First-principles data

HfNbSiGe [Pmmm], 10 GPa by BLYP -> DOS within ~0.2 eV of E<sub>F</sub> 0.393 states/eV per atom
Au<sub>2</sub>Sr<sub>2</sub>SiGe [Pmm2], at the lattice parameters of Sr<sub>2</sub>Cu<sub>2</sub>SiGe by DFT (PBEsol) -> DOS within ~0.2 eV of E<sub>F</sub> 0.477 states/eV per atom
NiPt<sub>2</sub>IrSi<sub>4</sub> [Pm] by WC -> DOS within ~0.2 eV of E<sub>F</sub> 0.262 states/eV per atom
ordered Mg<sub>0.2</sub>Cd<sub>0.8</sub>Ag [P4/mmm], -3% equibiaxial strain in (110), other strain components zero by DFT (PBE) -> DOS within ~0.2 eV of E<sub>F</sub> 0.239 states/eV per atom